Crystal & Symmetry & System & Functional & Remark & Result \\
\hline
Zn2SnPCl3 & P4/mmm & - & PET-MAD-S 1.6 (machine-learned potential) & - & elastic constant C44 20.53 GPa \\
TaNbN2 & P3m1 & - & MACE-MPA-0 (machine-learned potential) & - & elastic constant C44 42.03 GPa \\
CdZn2O3 & P63mc & - & PET-OMat-S (machine-learned potential) & - & elastic constant C44 28.55 GPa \\
CdZnS2 & P3m1 & - & PET-OMAD-S (machine-learned potential) & - & elastic constant C44 20.89 GPa; isotropic Poisson ratio (VRH) 0.339; longitudinal sound velocity vl (polycrystalline) 4.622 km s⁻¹; transverse elastic wave velocity in the polycrystal 2.282 km s⁻¹; θD from elastic constants 272.6 K \\
MgZnGe2O6 & R3 & - & SevenNet-l3i5 (machine-learned potential) & - & elastic constant C44 47.21 GPa; isotropic Poisson ratio (VRH) 0.309; longitudinal sound velocity vl (polycrystalline) 6.888 km s⁻¹; transverse elastic wave velocity in the polycrystal 3.623 km s⁻¹; θD from elastic constants 555.8 K \\
Cr2SbBi & P-6m2 & - & PET-OMat-S (machine-learned potential) & - & elastic constant C44 65.56 GPa; isotropic Poisson ratio (VRH) 0.272; longitudinal sound velocity vl (polycrystalline) 3.764 km s⁻¹; transverse elastic wave velocity in the polycrystal 2.106 km s⁻¹; θD from elastic constants 250.0 K \\
Zn2HgSeTe2 & I-4m2 & on the lattice of Cd2HgSeTe2 & PBEsol & - & elastic constant C44 22.34 GPa; isotropic Poisson ratio (VRH) 0.200; longitudinal sound velocity vl (polycrystalline) 2.915 km s⁻¹; transverse elastic wave velocity in the polycrystal 1.786 km s⁻¹; θD from elastic constants 184.3 K \\
YAlN2 & R-3m & - & MACE-MPA-0 (machine-learned potential) & - & elastic constant C44 102.0 GPa \\
In2GaP2As & P3m1 & on the lattice of In2GaP2Sb & PET-MAD-S 1.6 (machine-learned potential) & - & elastic constant C44 29.01 GPa; isotropic Poisson ratio (VRH) 0.224; longitudinal sound velocity vl (polycrystalline) 4.485 km s⁻¹; transverse elastic wave velocity in the polycrystal 2.674 km s⁻¹; θD from elastic constants 294.9 K \\
PbHgSeTe & P3m1 & - & PET-OMat-S (machine-learned potential) & - & elastic constant C44 1.55 GPa; isotropic Poisson ratio (VRH) 0.451; longitudinal sound velocity vl (polycrystalline) 2.288 km s⁻¹; transverse elastic wave velocity in the polycrystal 0.682 km s⁻¹; θD from elastic constants 68.07 K \\
NbSF2 & P4/mmm & - & SevenNet-l3i5 (machine-learned potential) & - & elastic constant C44 21.00 GPa; isotropic Poisson ratio (VRH) 0.322; longitudinal sound velocity vl (polycrystalline) 6.690 km s⁻¹; transverse elastic wave velocity in the polycrystal 3.429 km s⁻¹; θD from elastic constants 418.6 K \\
Pb2TiRuO6 & P4/mmm & - & SevenNet-0 (machine-learned potential) & - & elastic constant C44 67.58 GPa; isotropic Poisson ratio (VRH) 0.327; longitudinal sound velocity vl (polycrystalline) 5.435 km s⁻¹; transverse elastic wave velocity in the polycrystal 2.757 km s⁻¹; θD from elastic constants 395.8 K \\
InGaAlSb3 & P3m1 & - & PET-MAD-S 1.6 (machine-learned potential) & - & elastic constant C44 21.42 GPa; isotropic Poisson ratio (VRH) 0.277; calculated Vickers hardness (empirical relation) 3.674 GPa; longitudinal sound velocity vl (polycrystalline) 3.920 km s⁻¹; transverse elastic wave velocity in the polycrystal 2.177 km s⁻¹; θD from elastic constants 229.6 K \\
In4GaP3As2 & R3m & - & PBE+D3 & doubtful & elastic constant C44 26.23 GPa; isotropic Poisson ratio (VRH) 0.292; calculated Vickers hardness (empirical relation) 4.280 GPa; longitudinal sound velocity vl (polycrystalline) 4.464 km s⁻¹; transverse elastic wave velocity in the polycrystal 2.420 km s⁻¹; θD from elastic constants 269.7 K \\
ScBi2GaO6 & R3 & - & PET-OMat-S (machine-learned potential) & - & elastic constant C44 39.28 GPa; isotropic Poisson ratio (VRH) 0.312; longitudinal sound velocity vl (polycrystalline) 4.510 km s⁻¹; transverse elastic wave velocity in the polycrystal 2.356 km s⁻¹; θD from elastic constants 331.1 K \\
Ba2ScTaO6 & P4/mmm & - & SevenNet-l3i5 (machine-learned potential) & - & elastic constant C44 82.80 GPa \\